First-principles data

Calculations on monoclinic ordered Ba0.5Sr0.5I2 [P2/m] with r2SCAN+rVV10 yield a net magnetization of 0.00 μ_B/atom.
With DFT (r2SCAN), we obtain for LaNiGeH [Cc] a net magnetization of 0.00 μ_B/atom.
Calculations on Nb5Ni4P4 [I4/m] with DFT-PBE yield a net magnetization of 0.00 μ_B/atom.
With r2SCAN+rVV10, we obtain for TlAgSe [Pnma] a net magnetization of 0.00 μ_B/atom.
With r2SCAN+U, we obtain for Co(HF2)3 [C2/m] a net magnetization of 0.00 μ_B/atom.
Calculations on cubic Rb2InCrCl6 [Fm-3m] with r2SCAN+U yield a net magnetization of 0.00 μ_B/atom.
Calculations on PCl13 [I-4] with r2SCAN+D4 yield a net magnetization of 0.00 μ_B/atom.
With DFT (r2SCAN), we obtain for orthorhombic SrAl2 [Imma] a net magnetization of 0.00 μ_B/atom.